Calculated properties

Au5In6Sb4 (space group P1, no. 1), neutral v_{Au} (site 5 of 5), 30-atom cell, μ_i = μ_i(pure element); optPBE-vdW (remark: doubtful: it includes the strain energy of another functional's geometry); formation energy 0.53 eV
Na4InBr5(100) (space group I4/m, no. 87), 14.4 Å thick layer; DFT-LDA; electron affinity 2.41 eV
Sr2Mg5In3 (space group P-4m2, no. 115), neutral In_{Mg} (site 4 of 4), periodic cell with 30 atoms; GGA-PBEsol; density of states within about 0.4 eV of the Fermi level 0.485 states/eV per atom
Ca6ZnAl(100) (space group I4/mmm, no. 139), 7.9 Å thick layer; r²SCAN; calculated band gap 0.00 eV
BaZrGeO5 (space group C2/c, no. 15), Sb_{Ge}, site fraction 1/4; SCAN+rVV10 (remark: doubtful: it includes the strain energy of another functional's geometry); substitution energy 2.81 eV
MgCdSTe (space group R3m), (11-20) surface, 4.3 Å film; N12; electron affinity 3.02 eV
VRh8 (space group I4/mmm, no. 139); GGA-PBEsol; formation energy -0.18 eV/atom
Au2GeBi2(001) (space group P-1, no. 2), 9.0 Å thick layer; HSE12s (remark: doubtful: it includes the strain energy of another functional's geometry); surface energy 0.45 J/m2
VNi2Ga (space group Fm-3m); PET-OMat-S (machine-learned potential); formation energy -0.28 eV/atom
ZrZn3 (space group P63/mmc), (0001) surface, 4.3 Å film; HISS (remark: doubtful); density of states within about 0.2 eV of the Fermi level 0.595 states/eV per atom
Ti3Ru4Zn (space group R-3m, no. 166); r²SCAN; volume 14.1 Å³/atom
YSc2Pd4In (space group R-3m, no. 166); GGA-PBEsol; lattice constant a 4.678 Å; lattice constant c 22.92 Å